formula	case	functional	remark	kB T² d ln k_des/dT for molecular desorption at 250 °C [eV]	log10 of the first-order rate constant for molecular desorption in s⁻¹ at 150 °C	log10 of the first-order rate constant for molecular desorption in s⁻¹ at 250 °C	log10 of the first-order rate constant for molecular desorption in s⁻¹ at 350 °C
amorphous SiO2 surface bearing 4.1 OH groups per nm²	bis(ethylcyclopentadienyl)ruthenium adsorbed on a full inhibitor layer of trimethoxy(phenyl)silane (bound by SiPh(OMe)3 + H* → SiC8H11O2* + CH4O; 2.1 per nm²), 1.45 nm² surface unit cell	transition-state theory on optB88-vdW//r2SCAN+rVV10	not checked against measurements; one patch of a glass that a learned potential made; the slab has a lower form; with estimated vibrations	0.85	8.1	10.0	11.3